DFT results

Crystal  Case  Method  Remark  Change in vacuum level on surface modification, aligned to the potential in the slab interior [eV]
Si0.5Ge0.5(100)-(2×1), with one H on each dimer atom, after adsorbing 6.5 O per nm²  1.23 nm² cell  r2SCAN+rVV10  a rebuilt layer, which a real surface needn't reach; one random arrangement of the alloy; this method missed its lab check on level shifts  0.26
originally bare a-InGaZnO4 slab with 6.0 S atoms/nm² substituted on O sites  1.16 nm² cell  r2SCAN+rVV10  a rebuilt layer, which a real surface needn't reach; one patch of a glass that a learned potential made  -0.06
Cl-terminated Si(111) (one Cl per top Si atom) with 5.2 Cl per nm² additionally adsorbed  1.15 nm² cell  RPBE//r2SCAN+rVV10  a rebuilt layer, which a real surface needn't reach; r2SCAN+rVV10 missed its lab check on level shifts  0.07
hydroxylated m-HfO2(001) (7.6 bridging OH/nm²) after adsorption of 3.8 HF/nm²  1.05 nm² cell  HSE06//r2SCAN+rVV10  -  0.23
hydroxylated α-Al2O3(0001) (15.3 nm⁻² bridging OH) with 1.5 nm⁻² adsorbed HF  1.37 nm² cell  HSE06//r2SCAN+rVV10  a rebuilt layer, which a real surface needn't reach  0.38
initially bare monoclinic ZrO2(-111), after replacing 1.5 O per nm² by 2 Cl each  1.33 nm² cell  RPBE//r2SCAN+rVV10  -  0.70
initially unpassivated GaAs(110) with chlorine adsorbed to an areal density of 5.9 atoms/nm²  1.35 nm² cell  HSE06//r2SCAN+rVV10  a rebuilt layer, which a real surface needn't reach; r2SCAN+rVV10 missed its lab check on level shifts  1.42
a rearranged form of amorphous Si3N4 with NH2 and NH, after replacing 3.4 NH2 per nm² by Cl  1.16 nm² cell  rev-vdW-DF2//r2SCAN+rVV10  a rebuilt layer, which a real surface needn't reach; one patch of a glass that a learned potential made  1.20
monolayer MoS2, after replacing 11.5 S per nm² by 2 O each  1.40 nm² cell  RPBE//r2SCAN+rVV10  a rebuilt layer, which a real surface needn't reach  0.52
initially bare Ge(100), with buckled dimers (p(2×2)), after adsorbing 0.8 HCl per nm²  1.28 nm² cell  r2SCAN+rVV10  this method missed its lab check on level shifts  0.28
HCl-covered rutile TiO2(110) (2.6 HCl/nm², initially bare)  1.15 nm² cell  r2SCAN+rVV10  sensitive to the slab's thickness  0.43
α-quartz SiO2(0001), geminal silanol coverage 9.7 nm⁻², after Cl replacement of 6.3 nm⁻² OH  1.44 nm² cell  r2SCAN+rVV10  -  0.44
initially bare InP(110), after adsorbing 4.1 HBr per nm²  1.47 nm² cell  HSE06//r2SCAN+rVV10  r2SCAN+rVV10 missed its lab check on level shifts  1.15
4H-SiC(0001), with one H on each top Si atom, after adsorbing 4.1 H per nm²  0.98 nm² cell  RPBE//r2SCAN+rVV10  a rebuilt layer, which a real surface needn't reach; on the hexagonally stacked one of this polytype's two terraces; r2SCAN+rVV10 missed its lab check on level shifts  -0.47
initially bare bixbyite In2O3(111), after replacing 5.1 O per nm² by S  1.78 nm² cell  rev-vdW-DF2//r2SCAN+rVV10  -  0.63
Br-substituted hydroxylated hexagonal La2O3(0001) (rearranged OH termination, 5.0 OH replaced per nm²)  1.20 nm² cell  r2SCAN+rVV10  a rebuilt layer, which a real surface needn't reach  2.71